DFT-r2SCAN predicts that Mn substituting for V in CaVB4 (space group P6/mmm) (1 in 4) (remark: doubtful: the average over energy may be far from the value at the Fermi level itself, and can even change the other way) has a density of electronic states g(E) within roughly 0.4 eV on either side of the Fermi level of 0.347 states/eV per atom. DFT-PBEsol gives a (1 1 1)-oriented surface of CoCu<sub>2</sub> intermetallic (space group Fm-3m) (slab thickness = 9.4 Å) a net spin moment of 0.6 μ_B/atom. DFT-HSE06 gives a neutral In vacancy (site 1 of 2) in In3Ga2N5 (space group Imm2) (30-atom cell) a mean outward relaxation of the nearest neighbours around the defect of 0.193 Å and a maximum atomic displacement in the host lattice of 0.354 Å. DFT-r2SCAN predicts that an As dopant on a N site (6-fold site) in strontium hafnium nitride (SrHf<sub>3</sub>N<sub>4</sub>) (space group P6<sub>3</sub>/mmc) (1 in every 24 substituted) (remark: doubtful: two programs disagree under PBEsol) has a substitutional energy of 4.2 eV.